Calculated properties

clean Mo(110) vs. a-Si₃N₄ bearing 4.3 NH₂/nm² and 4.3 NH/nm², initial uptake of bis(acetylacetonato)dioxomolybdenum after the inhibitor acetylacetone (enol) (100 Pa; a full layer wherever it stays), precursor partial pressure 10 Pa
functional: transition-state theory on r2SCAN+rVV10 (no better than guessing on published processes)
remark: this method missed its lab check on sticking probabilities; first steps on ideal surfaces, not a film's selectivity; one patch of a glass that a learned potential made; the limits are for a further step that takes 1 s or no time; the slab has a lower form; this approach missed its lab check on selectivity; uptake on Mo(110) is rough; uptake on Si3N4 may be too low
lower limit of log10 of the uptake rate on Mo(110) over that on Si3N4 (150 °C): -12.7
lower limit of log10 of the uptake rate on Mo(110) over that on Si3N4 (250 °C): -13.3
lower limit of log10 of the uptake rate on Mo(110) over that on Si3N4 (350 °C): -13.6
upper limit of log10 of the uptake rate on Mo(110) over that on Si3N4 (150 °C): -10.2
upper limit of log10 of the uptake rate on Mo(110) over that on Si3N4 (250 °C): -8.2
upper limit of log10 of the uptake rate on Mo(110) over that on Si3N4 (350 °C): -6.8